Simulation summary

According to r2SCAN+D4, In2O3 (indium sesquioxide) (space group Pnma) (remark: doubtful: it includes the strain energy of another functional's geometry) has an energy difference ΔE with respect to the Ia-3 phase of 215.5 meV per atom. At the LDA level, B-type yttrium(III) oxide (remark: doubtful: it includes the strain energy of another functional's geometry) shows an energy difference ΔE with respect to the Ia-3 phase of 21.62 meV per atom. At the rigid-ion Morse (force field) level, Gd2O3 (gadolinium(III) oxide) (space group P-4m2) shows an energy difference ΔE with respect to the Ia-3 phase of 363.1 meV per atom. At the PBE level, A-lanthanum(III) oxide shows an energy difference ΔE with respect to the Ia-3 phase of 24.44 meV per atom.